Computed values

| compound | space group | case | method | remark | result |
|---|---|---|---|---|---|
| titanium iron oxide (TiFe₃O₆) | R3, No. 146 | - | r²SCAN | - | net magnetic moment 1.40 μB/atom |
| La-Co-Zn compound LaCoZn | Pnma, No. 62 | - | GGA-PBE | - | lattice constant a 7.005 Å; lattice constant b 3.988 Å; lattice constant c 8.314 Å |
| Cd5HgSe6 | Cm | - | GGA-PBEsol | - | volume 28.4 Å³/atom |
| zirconium niobium nitride (ZrNbN₂) | P4/mmm, No. 123 | - | PET-MAD-S 1.6 (machine-learned potential) | - | shear modulus (Hill average) 93.65 GPa; Young's modulus (Hill average) 247.2 GPa; elastic constant C11 365.3 GPa; elastic constant C12 232.9 GPa; elastic constant C13 91.87 GPa; elastic constant C33 496.4 GPa |
| YTi3N4 | Pm-3m | - | LDA | - | density of states within about 0.2 eV of the Fermi level 0.429 states/eV per atom |
| LaNiGa2 | Cmmm | - | LDA | - | lattice constant a 4.158 Å; lattice constant b 17.25 Å; lattice constant c 4.150 Å; density 7.519 g/cm³; mean distance to the nearest neighbour 2.581 Å; shortest distance from Ni to its first shell of neighbours 2.370 Å |
| NZP-type CaTi₄P₆O₂₄ | - | uniaxial strain ∥ [0001]: +2.25% | PW91 | doubtful | mean electron effective mass 6.05 m_e |
| Sb₄Ga₃AlN₈ | P3m1, No. 156 | - | PET-OMat-S (machine-learned potential) | without LO-TO splitting | highest zone-center phonon frequency 671 cm-1 |